Simulation summary

compound & space group & functional & result \\
\hline
Ho2Mo2C3 & C2/m & DFT-r2SCAN & average atomic basin volume of holmium from Bader analysis 15.3 Å^3; average atomic basin volume of molybdenum from Bader analysis 16.1 Å^3; average atomic basin volume of carbon from Bader analysis 13.2 Å^3 \\
BaF$_6$H$_2$Sr & C2/c & DFT-r2SCAN & average atomic basin volume of barium from Bader analysis 23.8 Å^3; average atomic basin volume of strontium from Bader analysis 16.2 Å^3; average atomic basin volume of hydrogen from Bader analysis 0.8 Å^3; average atomic basin volume of fluorine from Bader analysis 14.6 Å^3 \\
Ba2LaF8 & I4/mmm & DFT-r2SCAN & average atomic basin volume of barium from Bader analysis 22.1 Å^3; average atomic basin volume of lanthanum from Bader analysis 17.5 Å^3; average atomic basin volume of fluorine from Bader analysis 13.5 Å^3 \\
Pd6CuSb & P4/mmm & DFT-r2SCAN & average atomic basin volume of palladium from Bader analysis 15.5 Å^3; average atomic basin volume of copper from Bader analysis 11.6 Å^3; average atomic basin volume of antimony from Bader analysis 16.6 Å^3 \\
NbFe4Ni & F-43m & DFT-r2SCAN & average atomic basin volume of niobium from Bader analysis 14.0 Å^3; average atomic basin volume of iron from Bader analysis 12.1 Å^3; average atomic basin volume of nickel from Bader analysis 13.4 Å^3 \\
AlCa$_2$Cu$_4$Ge$_3$ & P-4m2 & DFT-r2SCAN & average atomic basin volume of calcium from Bader analysis 13.4 Å^3; average atomic basin volume of copper from Bader analysis 17.3 Å^3; average atomic basin volume of aluminum from Bader analysis 10.9 Å^3; average atomic basin volume of germanium from Bader analysis 21.3 Å^3 \\
AgBr$_6$Fr$_2$La & Fm-3m & r²SCAN+rVV10 & average atomic basin volume of francium from Bader analysis 46.1 Å^3; average atomic basin volume of silver from Bader analysis 19.2 Å^3; average atomic basin volume of lanthanum from Bader analysis 21.1 Å^3; average atomic basin volume of bromine from Bader analysis 40.1 Å^3 \\
Bi$_2$K$_5$Li & P6$_3$/mmc & r²SCAN+rVV10 & average atomic basin volume of potassium from Bader analysis 28.6 Å^3; average atomic basin volume of lithium from Bader analysis 5.1 Å^3; average atomic basin volume of bismuth from Bader analysis 91.4 Å^3 \\
LaNi2RuB & P4/mmm & DFT-r2SCAN & average atomic basin volume of lanthanum from Bader analysis 18.4 Å^3; average atomic basin volume of nickel from Bader analysis 13.2 Å^3; average atomic basin volume of ruthenium from Bader analysis 17.3 Å^3; average atomic basin volume of boron from Bader analysis 8.5 Å^3 \\
Ca2Ni4Ga3Sn & P-4m2 & DFT-r2SCAN & average atomic basin volume of calcium from Bader analysis 13.5 Å^3; average atomic basin volume of nickel from Bader analysis 17.3 Å^3; average atomic basin volume of gallium from Bader analysis 17.9 Å^3; average atomic basin volume of tin from Bader analysis 22.3 Å^3 \\
La$_4$N$_2$Si & Cmcm & DFT-r2SCAN & average atomic basin volume of lanthanum from Bader analysis 23.6 Å^3; average atomic basin volume of silicon from Bader analysis 33.3 Å^3; average atomic basin volume of nitrogen from Bader analysis 16.9 Å^3 \\
In$_2$O$_6$SnSr & R3 & DFT-r2SCAN & average atomic basin volume of strontium from Bader analysis 16.2 Å^3; average atomic basin volume of indium from Bader analysis 12.2 Å^3; average atomic basin volume of tin from Bader analysis 10.7 Å^3; average atomic basin volume of oxygen from Bader analysis 14.1 Å^3 \\